tetragonal YTaSbO (P4/nmm, tetragonal); PBEsol+U; density of states within about 0.2 eV of the Fermi energy: 0.553 states/eV per atom
rhombohedral La<sub>2</sub>LuAlS<sub>6</sub> (lanthanum lutetium aluminum sulfide) (R3, rhombohedral); MACE-MPA-0 (machine-learned potential); Hill shear modulus: 25.03 GPa; Young's modulus (Voigt–Reuss–Hill average): 66.06 GPa; second-order elastic constant C<sub>11</sub>: 112.2 GPa; second-order elastic constant C<sub>12</sub>: 66.06 GPa; second-order elastic constant C<sub>13</sub>: 40.62 GPa; second-order elastic constant C<sub>33</sub>: 65.50 GPa
tetragonal ordered W<sub>0.5</sub>Mo<sub>0.5</sub>Pt<sub>2</sub> (P4/mmm, tetragonal); r2SCAN meta-GGA; E<sub>form</sub>: -0.32 eV per atom
Sn4SSeTe2 (R-3m), at 6 GPa; r2SCAN meta-GGA; average volume per atom: 26.2 Å³/atom
NaHgInBr6 (P312); DFT (PBEsol); Hill shear modulus: 5.41 GPa; Young's modulus (Voigt–Reuss–Hill average): 14.76 GPa; second-order elastic constant C<sub>11</sub>: 33.47 GPa; second-order elastic constant C<sub>12</sub>: 20.74 GPa; second-order elastic constant C<sub>13</sub>: 10.49 GPa
tetragonal K<sub>2</sub>CsSbO<sub>4</sub> (I-4, tetragonal); DFT-LDA; average volume per atom: 20.5 Å³/atom
AlB2-type CrB<sub>2</sub>; SOGGA (remark: without LO-TO splitting); ω<sub>max</sub>(Γ): 954 cm^-1
triclinic Cs<sub>2</sub>ZrBr<sub>3</sub>Cl<sub>3</sub> (P1, triclinic); DFT-LDA; formation energy referenced to the P-3m1 phases of Cs<sub>2</sub>ZrCl<sub>6</sub> and Cs<sub>2</sub>ZrBr<sub>6</sub>: 6.504 meV per atom